Compound; Space group; Case; Functional; Remark; Result
orthorhombic TaW6; Fmmm; (010) biaxial strain, ε = -2%; EAM (force field); -; "energy relative to the unstrained cell 22.48 meV/atom; mean in-plane stress, positive in tension -11.62 GPa"
Pb2SSe; P4/mmm; -1% uniaxial strain along [001]; MACE-MPA-0 (machine-learned potential); -; "energy relative to the unstrained cell 0.936 meV/atom; uniaxial stress, positive in tension -1.062 GPa"
InAlNSb; R3m; +1.5% shear strain between [0001] and [1-100]; PET-OMAD-S (machine-learned potential); -; "energy relative to the unstrained cell 0.405 meV/atom; shear stress 0.382 GPa"
rhombohedral LaYAl2O6; R32; ε_[0001] = -2%, uniaxial; MACE-MPA-0 (machine-learned potential); -; "energy relative to the unstrained cell 4.688 meV/atom; uniaxial stress, positive in tension -7.040 GPa"
Sr3Hf3Al16; C2/m; -3% biaxial strain in the (001) plane, other dimensions held; GGA-PBE; doubtful; energy relative to the unstrained cell 24.35 meV/atom
BiTe; R-3m; +2.25% biaxial strain in the (0001) plane, other dimensions held; GFN1-xTB (tight binding); doubtful: it relaxed to a cell whose proportions differ from the given one's by over 8%; "energy relative to the unstrained cell 25.44 meV/atom; mean in-plane stress, positive in tension 5.768 GPa"
monoclinic ordered Ge0.375Si0.625; Pm; ε_[100] = -2.4%, uniaxial; PET-OMat-S (machine-learned potential); -; "energy relative to the unstrained cell 5.307 meV/atom; uniaxial stress, positive in tension -3.277 GPa"
rhombohedral Hf2Zr2WC5; R-3m; (0001) biaxial strain, ε = -0.5%; PET-OMAD-S (machine-learned potential); -; "energy relative to the unstrained cell 0.925 meV/atom; mean in-plane stress, positive in tension -2.509 GPa"
MnB2; P6/mmm; -1.2% biaxial strain in the (11-20) plane; MACE-MPA-0 (machine-learned potential); not the ground state; "energy relative to the unstrained cell 3.148 meV/atom; mean in-plane stress, positive in tension -6.043 GPa"
monoclinic ordered Sn0.5Si0.5O2; Pc; (001) in-plane biaxial strain of +2%, no out-of-plane cell relaxation; r²SCAN; -; "energy relative to the unstrained cell 2.190 meV/atom; mean in-plane stress, positive in tension 1.575 GPa"
trigonal NbAlN2; P-3m1; (0001) biaxial strain, ε = -1.2%; MACE-MPA-0 (machine-learned potential); -; "energy relative to the unstrained cell 5.836 meV/atom; mean in-plane stress, positive in tension -8.069 GPa"
P; -; sheet, +0.8% uniaxial strain along a shortest lattice vector; GGA-PBEsol; -; "energy relative to the unstrained cell 0.594 meV/atom; uniaxial stress, positive in tension 0.647 N/m"
trigonal LuYO3; P3m1; (0001) biaxial strain, ε = +2%; GGA-PBE; -; "energy relative to the unstrained cell 9.004 meV/atom; mean in-plane stress, positive in tension 5.285 GPa"
1T-SnSe2; P-3m1; +0.75% uniaxial strain along [11-20]; PET-OMat-S+D3(BJ) (machine-learned potential); -; "energy relative to the unstrained cell 0.357 meV/atom; uniaxial stress, positive in tension 0.560 GPa"
Ca3Pb; Pm-3m; +1.6% uniaxial strain along [001], other dimensions held; PET-OMAD-S (machine-learned potential); -; "energy relative to the unstrained cell 1.249 meV/atom; uniaxial stress, positive in tension 0.793 GPa"
tetragonal Sr2ZrSnO6; I4/m; (110) biaxial strain, ε = +2%; GGA-PBEsol; -; "energy relative to the unstrained cell 11.35 meV/atom; mean in-plane stress, positive in tension 6.588 GPa"
tetragonal ordered BaZr0.5Ti0.5O3; P4/mmm; (001) biaxial strain, ε = +2.4%; WC; doubtful: it includes the strain energy of another functional's geometry; energy relative to the unstrained cell 20.17 meV/atom
bismuth telluride (Bi2Te3); -; 2D slab, isotropic in-plane strain of +1%; PET-OMat-S+D3(BJ) (machine-learned potential); -; "energy relative to the unstrained cell 1.225 meV/atom; mean in-plane stress, positive in tension 0.591 N/m"
cubic aluminum nitride (AlN); Fm-3m; (001) biaxial strain, ε = -2%; MEAM (force field); -; "energy relative to the unstrained cell 12.41 meV/atom; mean in-plane stress, positive in tension -12.21 GPa"
W3MoO12; Pmm2; +0.8% uniaxial strain along [010]; PET-OMAD-S (machine-learned potential); -; "energy relative to the unstrained cell 0.568 meV/atom; uniaxial stress, positive in tension 1.633 GPa"
orthorhombic ordered Ta0.25Nb0.75O2; Cmmm; ε_[001] = +1%, uniaxial; SevenNet-0 (machine-learned potential); -; "energy relative to the unstrained cell 0.495 meV/atom; uniaxial stress, positive in tension 1.236 GPa"
trigonal TiSiC2; P3m1; (11-20) biaxial strain, ε = +0.8%; GGA-PBEsol; -; "energy relative to the unstrained cell 1.124 meV/atom; mean in-plane stress, positive in tension 2.430 GPa"
WMoN2; P-3m1; +1% biaxial strain in the (0001) plane, other dimensions held; MACE-MPA-0 (machine-learned potential); -; "energy relative to the unstrained cell 6.312 meV/atom; mean in-plane stress, positive in tension 9.779 GPa"
monoclinic ordered Zr0.5Ti2.5N2O3; Cm; (001) in-plane biaxial strain of +1%, no out-of-plane cell relaxation; MACE-MPA-0+D3(BJ) (machine-learned potential); -; "energy relative to the unstrained cell 2.918 meV/atom; mean in-plane stress, positive in tension 3.796 GPa"